DFT-PBEsol run on GaHgIr2 (P42/mmc, no. 131) finished: E_f = 0.10 eV/atom
DFT-PBEsol run on PdCo2Se4 (P-1, no. 2), ordered variant in P-1 finished: E_f = -0.32 eV/atom
DFT-r2SCAN run on Ge3S2Te4 (P3m1), at 4 GPa finished: DOS within ~0.2 eV of E_F = 0.544 states/eV per atom
RPA@PBEsol run on AlIrCo (F-43m, no. 216) (remark: doubtful: it includes the strain energy of another functional's geometry) finished: E_f = -0.09 eV/atom
HSE12s run on Ni4Pt3Mn (P4/mmm, no. 123), (001) biaxial strain, ε = +0.5% (remark: not the ground state) finished: magnetic moment = 1.21 μB per atom
DFT-r2SCAN run on iridium dioxide (Pa-3, no. 205), (001) biaxial strain, ε = +3% finished: DOS within ~0.4 eV of E_F = 0.640 states/eV per atom, energy relative to the unstrained structure = 26.95 meV/atom, average in-plane stress (tensile positive) = 14.52 GPa
TM run on Cu3Au-type Ni3Pt, (111) biaxial strain, ε = +2% finished: magnetic moment = 0.65 μB per atom [observed: unstrained Ni3Pt (Cu3Au type, Pm-3m): saturation moment per atom 0.415 μB (0 K, ordered state)]
MACE-MPA-0 (machine-learned potential) run on BeZn3N2O (P4/mmm, no. 123) finished: E_f = -0.43 eV/atom
DFT-HSE06 run on InAg2CuLa4 (R-3m, no. 166) finished: DOS within ~0.2 eV of E_F = 0.589 states/eV per atom
SevenNet-0 (machine-learned potential) run on Bi2ErLi3 (P-3m1, no. 164) finished: incompressibility = 43 GPa
AM05 run on GaCa (Pnma, no. 62) finished: DOS within ~0.2 eV of E_F = 0.643 states/eV per atom
DFT-PBEsol run on Ni5CoFe6 (P2/m, no. 10), at a pressure of 3 GPa finished: calculated electronic band gap = 0.00 eV
DFT (LDA) run on Sn2Hg2AsSb3 (C2, no. 5) finished: cell volume per atom = 31.6 Å^3/atom
DFT-PBEsol run on Cu4Ni3Co (Cmm2, no. 35) (remark: without LO-TO splitting) finished: ω_max(Γ) = 296 cm-1
HSE06+D3(BJ) run on HoSI (Pmmn, no. 59) finished: magnetic moment = 1.33 μB per atom
DFT-r2SCAN run on Co2NiCu (P21/m), -1.5% uniaxial strain along [100] finished: DOS within ~0.2 eV of E_F = 0.875 states/eV per atom, degree of spin polarisation around E_F = -66.53 %, largest atomic spin magnetic moment = 1.944 μB, energy relative to the unstrained structure = 1.841 meV/atom, longitudinal stress in uniaxial tension (+) or compression (−) = -3.587 GPa